Calculated properties

orthorhombic RuSi₂ (ruthenium silicide) (Cmce) by HSE06 + spin-orbit coupling => intrinsic electrical conductivity in the a direction divided by the relaxation time at 600 K 7e-05 ×10¹⁸ per Ω m s, intrinsic electrical conductivity in the a direction divided by the relaxation time at 900 K 0.0058 ×10¹⁸ per Ω m s, intrinsic electrical conductivity in the b direction divided by the relaxation time at 600 K 6.1e-05 ×10¹⁸ per Ω m s, intrinsic electrical conductivity in the b direction divided by the relaxation time at 900 K 0.0057 ×10¹⁸ per Ω m s, intrinsic c-axis conductivity per unit relaxation time (σc/τ) at T = 600 K 5.4e-05 ×10¹⁸ per Ω m s, intrinsic c-axis conductivity per unit relaxation time (σc/τ) at T = 900 K 0.0048 ×10¹⁸ per Ω m s
Rb3IO5 (Cmcm), holes by r2SCAN + spin-orbit coupling (remark: The holes are so heavy that they may hop rather than move in bands, which the calculation assumes) => S at carrier concentration 1e+18 cm⁻³ and T = 900 K 839 μV/K, S at carrier concentration 1e+19 cm⁻³ and T = 900 K 641 μV/K, S at carrier concentration 1e+20 cm⁻³ and T = 900 K 442 μV/K, S at carrier concentration 1e+21 cm⁻³ and T = 900 K 242 μV/K
cubic Ba₂IrTaO₆ (barium iridium tantalum oxide) (Fm-3m) by r2SCAN (remark: without LO-TO splitting) => highest-frequency Γ mode without LO–TO splitting 807 cm-1
rhombohedral KCrS₂ (potassium chromium sulfide) (R-3m) by r2SCAN => first moment of the normalized potassium partial phonon density of states 135 cm-1, first moment of the normalized chromium partial phonon density of states 224 cm-1, first moment of the normalized sulfur partial phonon density of states 249 cm-1
orthorhombic SrTa₂N₄ (strontium tantalum nitride) (Cmcm) by r2SCAN => energy above the hull (EAH) 3 meV atom⁻¹, cohesion energy 6.57 eV/atom, theoretical density 9.57 g/cm3, formation energy with SOC -1.301 eV/atom
orthorhombic BaO₆Si₂Sn (Cmcm) by r2SCAN => one-dimensional rms displacement of Ba atoms at 298 K 0.086 angstrom, one-dimensional rms displacement of Sn atoms at 298 K 0.079 angstrom, one-dimensional rms displacement of Si atoms at 298 K 0.072 angstrom, one-dimensional rms displacement of O atoms at 298 K 0.101 angstrom
orthorhombic FeF₂ (iron fluoride) (Pbcn) by r2SCAN+U and HSE06 (remark: has imaginary modes) => high-frequency dielectric constant 2.41, refractive index 1.55, linear birefringence 0.015, optical reflectivity at photon energies below Eg 0.047, electronic polarizability 2.80 Å³ per formula unit, highest infrared-active longitudinal optical mode frequency 525 cm-1 [observed: FeF2 (tetragonal, P42/mnm): refractive index 1.514 (single crystal, at 589 nm, in the basal plane, 298 K)]
rhombohedral YInSe₂ (yttrium indium selenide) (R3m) by r2SCAN (remark: signs depend on the cell's orientation) => d22 coefficient for second-harmonic generation 24.8 pm/V, d33 coefficient for second-harmonic generation -18.3 pm/V, d31 coefficient for second-harmonic generation 9.68 pm/V